First-principles data

Compound & Space group & System & Functional & Result \\
\hline
LaLuO$_{3}$(11$\bar{2}$0) slab & P6$_{3}$/mmc & 7.6 Å thick film & HSE06 & VBM depth below vacuum 5.3 eV \\
CrSnO$_{4}$ & I$\bar{4}$m2 & neutral antisite chromium on the tin sublattice, cell size N$_{atoms}$ = 30 & PBEsol & N(E) within ~0.4 eV of E$_{F}$ 0.298 states/eV per atom; DOS spin polarization near E$_{F}$ 99.02 %; net magnetic moment of the simulation cell (spin only) 12 μ_B; maximum local spin moment 1.872 μ_B \\